At the PBEsol+D3(BJ) level, Al3Au3SeS5 (Cm) shows a theoretical band gap of 1.3 eV.
According to DFT-PBEsol, an Au substitutional on Ag in InAg2Sc (Fm-3m) (1 of 16 replaced) has a density of states within about 0.4 eV of the Fermi level of 0.391 states/eV per atom.
According to mBEEF, I substituting for Se (site 2 of 3) in W2SSe3 (Imm2) (16.7% I) has a theoretical widest gap near the Fermi level of 0.670 eV and a theoretical gap between filled and empty levels of 0.000 eV.
According to DFT-HSE06, Pd3PtW2 (110) (Pmm2) (6.8 Å thick film) (remark: doubtful: it includes the strain energy of another functional's geometry) has a surface energy of 2.2 J/m².